amorphous indium gallium zinc oxide with an atomic ratio of In:Ga:Zn = 1:4:1, O atom (bonded to 1 In and 2 Ga; 3.75 Å from the defect) at an O vacancy holding one H (charge -1; as H on metal; the missing O was bonded to 1 In, 1 Ga and 1 Zn; nearest metals Ga at 1.5 Å, In at 1.8 Å, Zn at 2.3 Å, In at 3.4 Å and Ga at 3.6 Å); r2SCAN meta-GGA (remark: not checked against measurements; a learned potential made the glass; metals trap two of the electrons, and in HSE06 such forms are almost never as stable as charge +1; without the cell's charged background, about 0.2 eV higher per unit of positive charge; with the core hole its sign may differ); initial-state contribution to the O 1s binding energy shift from the average over O atoms in the defect-free film 0.10 eV; O 1s binding energy shift without final-state effects, relative to the same atom in the absence of the defect -0.36 eV
AuAl2 in Fm-3m, Zn migration by the vacancy mechanism, on Al's site, paired with a vacancy of Al, rich limits set by the pure elements or spontaneous vacancies, ignoring other compounds; optB86b-vdW on r²SCAN geometries (remark: the same calculation in r2SCAN missed its lab check; diffusion in real samples may be far faster); activation energy of diffusion with equilibrium vacancies, Au-rich 1.99 eV; activation energy of diffusion with equilibrium vacancies, Al-rich 2.65 eV
AsH3/Ge(100)-(2×1) with OH and H on opposite ends of each dimer and every OH on the same side of the row, coverage 0.78 per nm², intact; r²SCAN+rVV10 (remark: not checked against measurements); binding energy to the surface (negative if bound) -0.31 eV
amorphous In-Ga-O with In:Ga = 3:1, In atom (with a share of the trapped electrons; neighbours O at 2.15, 2.19, 2.23, 2.25 and 2.51 Å; nearest metal Ga at 2.87 Å; 5.15 Å from the defect) at interstitial H (charge -1; as a hydroxyl; nearest metals In at 2.4 Å, In at 2.6 Å, In at 2.8 Å, In at 2.8 Å and In at 3.5 Å); r2SCAN meta-GGA (remark: not checked against measurements; a learned potential made the glass; it may ionize in a larger cell; metals trap two of the electrons, and in HSE06 such forms are almost never as stable as charge +1; includes a lasting rearrangement of the glass; without the cell's charged background, about 0.2 eV higher per unit of positive charge; with the core hole its sign may differ); initial-state contribution to the In 1s binding energy shift from the average over In atoms in the defect-free film 0.05 eV; In 1s binding energy shift without final-state effects, relative to the same atom in the absence of the defect -0.10 eV
aqueous [Zn(CH2N5)2(OH)(H2O)]⁻, distorted tetrahedral, singlet, ligand bound by 2 ring N; ligand, in any protonation state: 5-aminotetrazolate; ωB97M-V/SMD//B3LYP-D4 with no outer waters; HOMO level -8.699 eV; lowest unoccupied molecular orbital (LUMO) energy (state may be diffuse) 0.689 eV; solvation energy ΔE_solv in implicit solvent -273.0 kJ/mol; electric dipole moment with respect to the center of mass 9.16 D
V_Si near the interface in SiO2/4H-SiC model 4, with SiO2 on both polar faces, 6.4 Å into the 4H-SiC from interface 2, the C face, (000-1), of 4H-SiC against SiO2, at a site bonded to 4 C; r2SCAN meta-GGA (remark: one site in one model; the same calculation in HSE06 missed its lab check); Fermi level above the 4H-SiC VBM at which charge states -1 and -2 have equal formation energy 2.06 eV; Fermi level above the 4H-SiC VBM at which charge states -2 and -3 have equal formation energy 2.43 eV
SiH4/C6H6-covered tetragonal MoSi2(112) (Si-terminated, 1.8 C6H6/nm²), 1.65 nm² cell; RPBE//rev-vdW-DF2 (remark: the same calculation in rev-vdW-DF2 missed its lab check on clean surfaces); ΔE_ads (negative for stable adsorption) 0.15 eV
α-Ga2O3 (R-3c) with Mo on 1.56% of the Ga sites (6.5×10²⁰ cm⁻³), periodic array of neutral dopants, at the undoped r2SCAN lattice, no spin-orbit coupling; TASK on r²SCAN geometries (remark: not checked against measurements); theoretical mean energy of the majority-spin Mo d level in the gap relative to the VBM 2.94 eV; theoretical lower edge of the majority-spin in-gap Mo d band relative to the VBM 2.91 eV; theoretical top of the majority-spin-channel Mo d defect band in the gap, referenced to the VBM 3.01 eV; occupancy of the majority-spin Mo d-like gap state 100 %; Mo character of the majority spin in-gap Mo d level 79 %